Simulation summary

With r²SCAN+rVV10, we obtain for C$_{7}$H$_{14}$Br$_{2}$O$_{3}$ in Pmn2$_{1}$ an average net Bader charge per C atom of 0.40 e, an average net Bader charge per H atom of 0.05 e, an average net Bader charge per O atom of -1.13 e and an average net Bader charge per Br atom of -0.10 e. Calculations on MgGe$_{2}$Br$_{6}$ in C2/m with HSE06 yield a calculated direct band gap of 3.46 eV and a calculated band gap in the presence of spin-orbit coupling of 3.26 eV. Calculations on intermetallic Ca$_{3}$AuIn$_{2}$ in P4/mmm with r2SCAN yield a bulk elastic modulus of 43 GPa. With r2SCAN, we obtain for CoRu$_{3}$As$_{8}$ (cobalt ruthenium arsenide) in P2/m a reflectance at 450 nm of 48 %, a reflectance at 550 nm of 46 %, a reflectance at 633 nm of 45 % and a reflectance at 650 nm of 45 %.